Computed values

r2SCAN+rVV10//rev-vdW-DF2 gives the reaction SiH4* + I* → SiH3* + HI* on Si-terminated ZrSi2(021) (axes c < a < b) (remark: the same calculation in rev-vdW-DF2 missed its lab check) an activation barrier from the separately adsorbed reactants of 1.66 eV.
RPBE//rev-vdW-DF2 gives the surface reaction CH2C(O)CHC(CH)O(ads) + O(ads) → CH2C(O)CHC(C)O(ads) + OH(ads) on Mo(321) an activation barrier from the separately adsorbed reactants of 1.17 eV.
r2SCAN+rVV10//rev-vdW-DF2 gives the surface reaction CH3CN(ads) + O(ads) → CH2CN(ads) + OH(ads) on Co(0001) (remark: the same calculation in rev-vdW-DF2 missed its lab check) an activation barrier from the separately adsorbed reactants of 1.31 eV.
rev-vdW-DF2 gives the reaction HCl* + O* → OH* + Cl* on Al/Co-terminated CoAl(110) (remark: this method missed its lab check; the top lies below the separated reactants or products) an activation barrier from the separately adsorbed reactants of -0.02 eV.
r2SCAN+rVV10//rev-vdW-DF2 gives the reaction TiBr4* + H* → TiBr3* + HBr* on Si-terminated C54-TiSi2(111) (remark: the same calculation in rev-vdW-DF2 missed its lab check) an activation barrier from the separately adsorbed reactants of 1.32 eV.
rev-vdW-DF2 gives the reaction Ru(dmbd)* + O* → Ru* + CH3C(CH2)C(CH2)(CH3)O* on Ru(0001) (dmbd: 2,3-dimethylbutadiene) (remark: this method missed its lab check; the saddle is only one stage's, and another may be higher; DFT didn't follow the whole path) an activation barrier from the separately adsorbed reactants of 2.61 eV.
optB88-vdW//rev-vdW-DF2 predicts that c-[CCCH2CH2CHCHCH2CH]* + O* → c-[CCCH2CH2CCHCH2CH]* + OH* on Rh(211) (remark: the same calculation in rev-vdW-DF2 missed its lab check) has an activation barrier from the separately adsorbed reactants of 1.68 eV.
RPBE//rev-vdW-DF2 predicts that MoI2* + H* → MoI* + HI* on the Mo/N-terminated β-Mo2N(001) surface (remark: the program warned about an electronic state; probably too high; only an estimate, as no saddle converged) has an activation barrier from the separately adsorbed reactants of 2.29 eV.
rev-vdW-DF2 predicts that the surface reaction Al(N(CH3)2)2(ads) + TiF4(ads) → Al(N(CH3)2)2F(ads) + TiF3(ads) on Al-terminated γ-TiAl(110) (remark: this method missed its lab check) has an activation barrier from the separately adsorbed reactants of 0.45 eV.
optB88-vdW//rev-vdW-DF2 gives the reaction H2O* + Cl* → HCl* + OH* on Si-terminated NbSi2(10-12) (remark: the same calculation in rev-vdW-DF2 missed its lab check) an activation barrier from the separately adsorbed reactants of 0.59 eV.
r2SCAN+rVV10//rev-vdW-DF2 gives the reaction Ir(cod)(Cp)* + O* → Ir(Cp)* + cyclo[CH(O)CH2CH2CHCHCH2CH2CH]* on Ir(211) (cod: 1,5-cyclooctadiene) (remark: the same calculation in rev-vdW-DF2 missed its lab check; a much lower path may exist; only an estimate, as no saddle converged) an activation barrier from the separately adsorbed reactants of 5.61 eV.
rev-vdW-DF2 predicts that the reaction RhCl3* + Si* → RhCl2* + SiCl* on Si-terminated MnP-type RhSi(011) (axes b < a < c) (remark: this method missed its lab check; the saddle has no imaginary mode on a rigid slab; the barrier may be too low, as DFT didn't follow the whole path) has an activation barrier from the separately adsorbed reactants of 0.21 eV.